Computed values

| Compound | Symmetry | Case | Method | Remark | Result |
|---|---|---|---|---|---|
| Fe<sub>0.5</sub>Ti<sub>0.5</sub>Pt<sub>3</sub> | Pm-3m | randomly mixed alloy | r2SCAN | - | mean sizes of spin moments in atomic spheres (Fe) 3.63 μB |
| TbCrTeO6 | P-31c | (10-10) surface, ending in Cr (out of CrTe) over half a plane of O, half a plane of O, Te (out of CrTe) and Tb2O4, from the bulk band edges | r²SCAN+U | 4f levels left out | electron affinity 2.7 eV |
| Zn<sub>2</sub>Ge<sub>2</sub>AsP<sub>3</sub> | C2 | Ge-on-Zn antisite defect (Ge<sub>Zn</sub>) | r²SCAN with HSE06 band edges | - | zero phonon line (hole capture at charge +1) 1.01 eV; relaxation energy (hole capture at charge +1) 0.27 eV; mean phonon energy (hole capture at charge +1) 31 meV; lower bound on the Huang Rhys factor (hole capture at charge +1) 8.6; classical barrier to nonradiative capture (hole capture at charge +1) 0.51 eV; emission peak if radiative (hole capture at charge +1) 0.74 eV |
| RuSnTe(010) surface | P2<sub>1</sub>/c | outermost layer Sn, subsurface Te | r2SCAN | - | surface energy 1.2 J/m² |
| Ca4P2Te | I-42d | (100) surface, ending in half a plane of Te over 2 Ca | r²SCAN+rVV10 | - | outer atoms move out from slab middle (Te) 0.26 Å |
| Rh2B | Pnma | B and Rh on each other's sites, charge: 0 | r2SCAN | - | energy to exchange two nearby atoms 3.25 eV |
| CaBi6V4O20 | P-1 | Co on V's site, site 2i at 0.34 0.38 0.25, in the growth that favours it most | r²SCAN with HSE06 band edges | - | formation energy with Fermi level at valence band top (charge -4) 12.78 eV |
| PN<sub>2</sub>H | P2<sub>1</sub>2<sub>1</sub>2<sub>1</sub> | - | r2SCAN | - | energy of formation -0.5 eV per atom |